First-principles data

Ti2CoCu3Al2 (#6), Ga atom occupying an Al lattice site (GaAl) (5-fold site), 1 in 8 / r2SCAN+rVV10+SOC (remark: doubtful: it includes the strain energy of another functional's geometry) / energy of substitution 0.09 eV
Hf2Zr2CN (#5) / MACE-MPA-0 (machine-learned potential) / energy of mixing ΔE_mix (reference states: Zr4CN and Hf4CN, both in space group I-4m2) 2.756 meV per atom
HfMn2Al4 (#139) / DFT (PBEsol) / a 6.387 Å / length of lattice vector c 5.043 Å / density ρ 6.397 g/cm3 / ⟨dNN⟩ 2.567 Å / mean Hf–neighbor distance (4 nearest neighbors) 2.711 Å
ZrIn6 (#225), Ag atom occupying an In lattice site (AgIn), 1 in 24 / HSE06 hybrid DFT / energy of substitution -0.47 eV
SrAu3Sn3 (#59) / DFT (PBEsol) / min. optical phonon freq. at Γ (imag. as negative) 33.58 1/cm
NbWIrO9 (#143), neutral W self-interstitial (W_i), 36-atom cell, from the pure elements / r2SCAN+SOC (remark: doubtful: it includes the strain energy of another functional's geometry) / formation energy -8.03 eV
Cu2C3S3 (#2), Be atom occupying a S lattice site (BeS) (site 1 of 3), 1 in 12 / r2SCAN+SOC (remark: doubtful: it includes the strain energy of another functional's geometry) / energy of substitution 2.02 eV
ordered Sn0.125Ge0.875 (#115) / vdW-DF3-opt1 / computed energy gap between occupied and unoccupied states 0.000 eV
(010)-oriented Sc2Zr2O7 surface (#12), 4.4 Å film / DFT-LDA / electron affinity (EA) 2.94 eV
Zr3Au2Al (#227), Zn atom occupying an Au lattice site (ZnAu), 1 in 8 / WC (remark: doubtful: it includes the strain energy of another functional's geometry) / energy of substitution 0.53 eV
RbLiTe (#129) / HSE06 hybrid DFT / computed max. energy gap near EF 3.082 eV / computed energy gap between occupied and unoccupied states 3.082 eV
(100)-oriented ZrPd2Cu surface (#139), 5.9 Å film / BEEF-vdW / D(E) averaged from about 0.2 eV below to about 0.2 eV above EF 1.116 states/eV per atom